First-principles data

[ωB97M-V/SMD//B3LYP-D4] the aqueous cleavage of the Si-N bond of SiF-NH at a corner of the cage Si4(NH)6, whose other corners bear H (a cluster model of silicon nitride) by water (helped by H3PO4), 3 further explicit waters, etchant at 1 mol/L, associative path (remark: this method missed its lab check; in ωB97M-V/SMD it lies below a neighboring minimum, so is no barrier from that side): Gibbs energy of the second transition state relative to the separated reactants (H transfer, 25 °C) = 4.6 kJ/mol, Gibbs energy of the third transition state relative to the separated reactants (H transfer, 25 °C) = -25.5 kJ/mol
[LAK + Boltzmann transport with a constant mean free path] C15 Al2Ca in Fd-3m, No. 227, r2SCAN structure (remark: the same calculation in r2SCAN missed its lab check): apparent carrier density from the size of the mean Hall coefficient at 295 K = 1.98 ×10²² cm⁻³, Hall mobility at 295 K per nm of mean free path = 2.69 cm²/(V s)
[ωB97X-D3(BJ)] gaseous HfCp(OMe)3, name: (cyclopentadienyl)trimethoxohafnium: zero-point energy = 5.702 eV
[one-shot HSE06 on r2SCAN+rVV10 orbitals and geometries] free-standing (001) slab of monoclinic (P21/c) Hf0.5Zr0.5O2 with 4 cation layers, Hf and Zr in alternate planes, with 2 × (O replaced by 2 F) on each face per 27 Å² cell (remark: not checked against measurements; the k-mesh can miss a band edge): electron affinity (from the bulk band edge, face with the higher vacuum level) = 4.71 eV, electron affinity (from the bulk band edge, face with the lower vacuum level) = 4.66 eV
[r2SCAN+rVV10] Co adatom on Pd(111) (remark: this method missed its lab check on metal adatoms; the slab's magnetism may be an artefact): adsorption energy from the free atom (negative if bound) = -3.776 eV
[rev-vdW-DF2//PBE0-D3(BJ)] gas-phase reaction BH2OCH(CH2N(CH3)2)(CH3) → BH2OCH(CH2NCH3)(CH3) + CH3 (remark: not checked against measurements): reaction enthalpy at 298 K = 263.8 kJ/mol
[scalar-relativistic r2SCAN] an isolated pair of neutral He and Ca atoms, lowest electronic state found, the interaction energy over the bare nuclei's repulsion (remark: not checked against measurements): screening function (0.25 Å apart) = 0.296, screening function (0.3 Å apart) = 0.246, screening function (0.35 Å apart) = 0.203, screening function (0.4 Å apart) = 0.168, screening function (0.45 Å apart) = 0.139, screening function (0.5 Å apart) = 0.117
[RPBE] CsCl-type NiAl(110) / about 10 Å of melt-quenched Ti3SiN4 / CsCl-type NiAl(110) junction, the lowest in energy of 3 small samples, listed from the bottom up, close-packed rows parallel (remark: the same calculation in r2SCAN missed its lab check; a learned potential made the glass): rigid work of separation (at the weakest rigid cut) = 2.07 J/m², relaxed work of separation (at the weakest rigid cut) = 1.51 J/m², rigid work of separation (between the lower NiAl and the Ti3SiN4) = 3.02 J/m², rigid work of separation (between the Ti3SiN4 and the upper NiAl) = 2.32 J/m²
[HSE06] zinc blende AlP in F-43m, No. 216, H interstitial (H_i): distance from the H atom to its nearest neighbour, P (charge +1) = 1.43 Å, distance from the H atom to its nearest neighbour, Al (charge -1) = 1.90 Å
[binary-encounter-Bethe (BEB) theory on Hartree-Fock orbitals with an ωB97M-V threshold] gaseous TiHCl3, name: trichlorohydridotitanium (remark: not checked against measurements; Hartree-Fock's electronic state may differ from DFT's): electron-impact ionization rate coefficient (Maxwellian electrons, kT = 2 eV) = 1.3e-16 m³/s, electron-impact ionization rate coefficient (Maxwellian electrons, kT = 3 eV) = 1.5e-15 m³/s, electron-impact ionization rate coefficient (Maxwellian electrons, kT = 5 eV) = 1.3e-14 m³/s, electron-impact ionization rate coefficient (Maxwellian electrons, kT = 10 eV) = 7.8e-14 m³/s
[ωB97X-D3(BJ)] gaseous RuH2F2⁻, doublet, anion of: difluorodihydridoruthenium: zero-point energy = 0.451 eV, lowest harmonic wavenumber = 138 cm-1, highest harmonic wavenumber = 2168 cm-1
[transition-state theory on PBE0-D3(BJ)] gas-phase reaction La(NEtMe)3 + NH3 → La(NH2)(NEtMe)2 + HNEtMe (remark: not checked against measurements; the saddle lies below the separated products; the reactants first form a complex; the barrier from the reactants' complex may be much higher; at the collision or kT/h limit): log10 of the rate per molecule in s⁻¹ under 100 Pa of the co-reactant (200 °C) = 7.0
[RPBE//rev-vdW-DF2] CH3NC(CH3)NCH2(ads) on Ru(10-11) (remark: the same calculation in rev-vdW-DF2 missed its lab check on binding energies): harmonic free energy of adsorption at 10 Pa (200 °C) = -0.66 eV, harmonic free energy of adsorption at 10 Pa (300 °C) = -0.36 eV, harmonic free energy of adsorption at 10 Pa (400 °C) = -0.07 eV
[ωB97M-V//PBE0-D3(BJ)] gas-phase reaction W(NtBu)2(NMe2)2 → W(NtBu)2(NMe2) + NMe2 (remark: not checked against measurements): bond dissociation enthalpy at 298 K = 344.5 kJ/mol, Gibbs energy of reaction at 298 K and 1 bar = 285 kJ/mol, Gibbs energy of reaction at 500 K and 1 bar = 244 kJ/mol, Gibbs energy of reaction at 700 K and 1 bar = 203 kJ/mol
[r2SCAN-D4//ωB97X-D3(BJ)] gaseous WOCl4(AsH3), name: (arsine)tetrachlorooxotungsten (remark: not checked against measurements; DFT may falsely share the charge between the ion's pieces): adiabatic ionization energy (the cation is in loosely held pieces) = 9.01 eV
[LAK on r2SCAN geometries] Ga2O3 with an amorphous structure, Ga atom (bonded to 5 O; 3.96 Å from the defect) at an O vacancy (charge 0; the missing O was bonded to 3 Ga; nearest metals Ga at 1.4 Å, Ga at 1.5 Å, Ga at 2.3 Å, Ga at 3.2 Å and Ga at 3.6 Å) (remark: such values missed their lab check; a learned potential made the glass): quadrupole coupling C_Q of ⁷¹Ga = 26.2 MHz
[r2SCAN+rVV10] wurtzite AlN with Er on 4.17% of the cation sites, stress-free, one quasi-random Al46Er2N48 cell: volume per cation site = 21.24 Å³, c/a ratio = 1.597, mean internal parameter u = 0.3824
[r²SCAN] Ge, migration of the He interstitial, path: the lowest for long-range travel, charge 0 (remark: this method missed its lab check): migration volume (positive if pressure raises the barrier) = 2.6 Å³, slope of the migration barrier with tensile biaxial strain in the (001) plane = -15 meV/%, slope of the migration barrier with tensile strain under uniaxial stress along [110] (minimum over orientations) = -25 meV/%, slope of the migration barrier with tensile strain under uniaxial stress along [110] (maximum over orientations) = 10 meV/%
[ωB97M-V//ωB97X-D3(BJ)] unimolecular decomposition AsOI⁻ → I⁻ + AsO in vacuum (remark: not checked against measurements): dissociation energy at 0 K = 1.13 eV
[r²SCAN] Al in Fm-3m, free-standing 0.69 nm thick (111) film, 3 atomic layers, with 7.3 N atoms/nm² adsorbed in an ordered layer on the top face: height of N above the film's highest atom = 0.28 Å, shortest distance from adsorbed N to Al = 1.77 Å
[PBEsol] pseudomorphic Co on Pd(110) (remark: the same calculation in r2SCAN+rVV10 missed its lab check on wetting; two layers have merged into one denser, buckled layer): energy per atom to add monolayer 3 from the unstrained bulk metal = -0.34 eV
[PBEsol on rescaled r2SCAN geometries] NiAl intermetallic in Pm-3m, No. 221, freestanding (110) thin film (t = 1.42 nm), 7 atomic layers (remark: this method missed its lab check on elements' work functions): work function = 4.83 eV
[PBEsol] cubic perovskite SrNbO3 in Pm-3m, No. 221, r2SCAN structure: product ρλ of resistivity and mean free path (constant mean free path) = 14.8 ×10⁻¹⁶ Ω m²
[HSE06 on r2SCAN geometries] a-In–Ga–Zn–O with cation ratio In:Ga:Zn = 5:1:6, Ga atom (bonded to 4 O; 2.57 Å from the defect) at an O vacancy holding two H (charge +2; as one H on metal and a hydroxyl; the missing O was bonded to 3 In; nearest metals In at 2.0 Å, In at 2.3 Å, In at 2.6 Å, In at 2.9 Å and In at 3.3 Å) (remark: such values missed their lab check; a learned potential made the glass): quadrupole coupling C_Q of ⁷¹Ga = 22.1 MHz